Simulation summary

Al2GaInO6 [C2/c] | HSE06 | calculated min. direct gap 3.56 eV | calculated E_g^SOC 3.56 eV | density ρ 4.79 g cm⁻³ | energy relative to the most stable decomposition products 98 meV atom⁻¹
CuAlSeS [Cc] | r²SCAN+rVV10 | calculated min. direct gap 1.90 eV
SrFeO4 [I41/a] | HSE06 | calculated min. direct gap 3.08 eV
C3S2 [Cmce] | HSE06 | calculated min. direct gap 2.51 eV
zincblende ZnTe | LAK | calculated min. direct gap 1.74 eV [experiment: band gap = 2.26 eV (cubic, 300 K)]
Sc2HfO5 [Cmcm] | HSE06 | calculated min. direct gap 6.69 eV
La2Zr2O7 [Fd-3m] | HSE06 | calculated min. direct gap 5.60 eV
SnInO3 [P-31m] | HSE06 | calculated min. direct gap 2.50 eV
ZrGeO4 [I4_1/a] | HSE06 | calculated min. direct gap 5.98 eV | calculated E_g^SOC 5.82 eV | density ρ 6.07 g cm⁻³ | energy relative to the most stable decomposition products -15 meV atom⁻¹
Ta4Li2O11 [R-3c] | HSE06 | calculated min. direct gap 5.20 eV
Lu2Sn2O7 [Fd-3m] | HSE06 | calculated min. direct gap 4.42 eV
Zn2TeS [I-42d] | HSE06 | calculated min. direct gap 2.57 eV
InCuSiTe4 [I-4] | HSE06 | calculated min. direct gap 1.86 eV
rhombohedral FeCuO2 | HSE06 | calculated min. direct gap 1.62 eV | density ρ 5.49 g cm⁻³ | energy relative to the most stable decomposition products 6 meV atom⁻¹ [experiment: density = 5.52 g/cm³ (delafossite, calculated from cell of artificial material, X-ray density)]
α-WO3 [P4/nmm] | HSE06 | calculated min. direct gap 1.76 eV | density ρ 6.94 g cm⁻³ | energy relative to the most stable decomposition products 8 meV atom⁻¹ [experiment: WO3 (P21/c): smallest direct gap = 3.5 eV (direct optical gap, photoelectrochemical); WO3 (monoclinic, P21/c): density = 7.2 g/cm³]
La2Ra2O5 [Cmce] | HSE06 | calculated min. direct gap 4.65 eV | calculated E_g^SOC 4.40 eV | density ρ 8.27 g cm⁻³ | energy relative to the most stable decomposition products 69 meV atom⁻¹